r2SCAN+rVV10 gives Ag3BO3 in P6_3/mmc, #194 an interband imaginary permittivity ε″ at 0.5 eV of 0.04, an interband imaginary permittivity ε″ at 0.75 eV of 0.68, an interband imaginary permittivity ε″ at 1 eV of 1.3, an interband imaginary permittivity ε″ at 1.25 eV of 1.4, an interband imaginary permittivity ε″ at 1.5 eV of 1.6 and an interband imaginary permittivity ε″ at 2 eV of 1.5.

DFT (r2SCAN) gives RbKTeO4 in Ama2, #40 an energy above hull (E_hull) of 29 meV atom⁻¹, an E_coh of 3.68 eV atom⁻¹, a D_calc of 3.59 g/cm3 and a formation enthalpy with spin-orbit coupling of -1.501 eV atom⁻¹.

DFT (r2SCAN) predicts that Y4Rh3Ir in P4/mmm has an occupation n_4d per Y atom of 2.0, an Y 4d-band center vs. EF (occupied states) of -2.62 eV, an occupation n_4d per Rh atom of 8.4, a Rh 4d-band center vs. EF (occupied states) of -2.42 eV, an occupation n_5d per Ir atom of 8.1 and an Ir 5d-band center vs. EF (occupied states) of -2.64 eV.

DFT (r2SCAN) predicts that In8Ga2Bi in C2/m, #12 has an average Bader charge of In of 0.08 e, an average Bader charge of Ga of -0.19 e and an average Bader charge of Bi of -0.24 e.